DFT results

Task: estimate the HISS result for the (F_O–Mg_Si) defect complex in α-quartz silica (net spin 0 μB at charge +1 and 1 μB at charge 0) (remark: it has rearranged away from the named sites; a lower electronic state was found; such values missed their lab check).
Answer: Franck–Condon relaxation energy in charge state +1 after a vertical transition from charge state 0 3.50 eV and Franck–Condon relaxation energy in charge state 0 after a vertical transition from charge state +1 6.17 eV

Q: What does DD-r²SCAN give for Bi on Al's site in α-Al2O3 (R-3c) (net spin 0 μB at charge +2 and 1 μB at charge +1) (remark: such values missed their lab check)?
A: The Franck–Condon relaxation energy in charge state +2 after a vertical transition from charge state +1 is 1.52 eV, the Huang-Rhys parameter for charge state +2, from the relaxed geometry of charge state +1 is 33, the ħω_eff, charge state q = +2, along the +2/+1 configuration coordinate is 38 meV, the Franck–Condon relaxation energy in charge state +1 after a vertical transition from charge state +2 is 1.70 eV, the Huang-Rhys parameter for charge state +1, from the relaxed geometry of charge state +2 is 37 and the ħω_eff, charge state q = +1, along the +2/+1 configuration coordinate is 39 meV.

Task: estimate the hybrid DFT (HSE06) result for the (F_C–F_i) defect complex in 4H-silicon carbide (on the quasi-cubic site of C, net spin 0 μB at charge +2 and 1 μB at charge +1) (remark: such values missed their lab check).
Answer: Franck–Condon relaxation energy in charge state +2 after a vertical transition from charge state +1 0.17 eV, Huang-Rhys parameter for charge state +2, from the relaxed geometry of charge state +1 2.3, ħω_eff, charge state q = +2, along the +2/+1 configuration coordinate 52 meV, Franck–Condon relaxation energy in charge state +1 after a vertical transition from charge state +2 0.16 eV, Huang-Rhys parameter for charge state +1, from the relaxed geometry of charge state +2 2.2 and ħω_eff, charge state q = +1, along the +2/+1 configuration coordinate 50 meV

Q: What does DFT (r2SCAN) give for the (S_Si–F_i) defect complex in diamond cubic silicon (No. 227) (net spin 0 μB at charge +1 and 1 μB at charge 0) (remark: it has rearranged away from the named sites; depends on the cell's size; such values missed their lab check)?
A: The Franck–Condon relaxation energy in charge state +1 after a vertical transition from charge state 0 is 0.01 eV, the Huang-Rhys parameter for charge state +1, from the relaxed geometry of charge state 0 is 0.41, the ħω_eff, charge state q = +1, along the +1/0 configuration coordinate is 33 meV, the Franck–Condon relaxation energy in charge state 0 after a vertical transition from charge state +1 is 0.01 eV, the Huang-Rhys parameter for charge state 0, from the relaxed geometry of charge state +1 is 0.39 and the ħω_eff, charge state q = 0, along the +1/0 configuration coordinate is 31 meV.

Q: What does DD-r²SCAN give for a vacancy of O next to interstitial H in HfZrO4 (Pc) (on the O site with 1 Hf + 2 Zr neighbours at a mean 2.11 Å, net spin 0 μB at charge +1 and 1 μB at charge 0) (remark: one charge is never the lowest (negative U); such values missed their lab check)?
A: The Franck–Condon relaxation energy in charge state +1 after a vertical transition from charge state 0 is 1.01 eV, the Huang-Rhys parameter for charge state +1, from the relaxed geometry of charge state 0 is 23, the ħω_eff, charge state q = +1, along the +1/0 configuration coordinate is 36 meV, the Franck–Condon relaxation energy in charge state 0 after a vertical transition from charge state +1 is 0.80 eV, the Huang-Rhys parameter for charge state 0, from the relaxed geometry of charge state +1 is 20 and the ħω_eff, charge state q = 0, along the +1/0 configuration coordinate is 32 meV.

Q: What does DD-r²SCAN give for the (B_Si–O_N) defect complex in β-silicon nitride (on the N site with 3 Si neighbours at a mean 1.74 Å, net spin 1 μB at charge -1 and 0 μB at charge -2, in a metastable form at charge -1) (remark: one charge is never the lowest (negative U); the pair isn't bound at some charges; such values missed their lab check)?
A: The Franck–Condon relaxation energy in charge state -1 after a vertical transition from charge state -2 is 1.83 eV, the Huang-Rhys parameter for charge state -1, from the relaxed geometry of charge state -2 is 32, the ħω_eff, charge state q = -1, along the -1/-2 configuration coordinate is 53 meV, the Franck–Condon relaxation energy in charge state -2 after a vertical transition from charge state -1 is 1.78 eV, the Huang-Rhys parameter for charge state -2, from the relaxed geometry of charge state -1 is 26 and the ħω_eff, charge state q = -2, along the -1/-2 configuration coordinate is 64 meV.